PBEsol+SOC + Landauer transport gives the S-decorated Σ9 (114)[11̄0] symmetric tilt grain boundary in fcc Ir (at interstitial sites, 0.8 atoms nm⁻² of solute) (remark: the same calculation in r2SCAN missed its lab check on pure metals' clean boundaries; a lower structure may exist; may not be converged) a RA_doped − RA_clean of 0.026 fΩ m², a resistance–area product (RA) of 0.610 fΩ m², a mean electron reflection probability of 54.2 % and a specific Landauer conductance (per unit area) of 0.8893 ×10¹⁵ S/m².

r²SCAN+rVV10 on rescaled r²SCAN geometries gives interstitial carbon diffusion in hafnium diboride (space group No. 191) (remark: not checked against measurements) a 3D migration energy barrier Em without zero-point correction of 2.17 eV and a migration energy Em for three-dimensional diffusion including r2SCAN ZPE of 2.12 eV.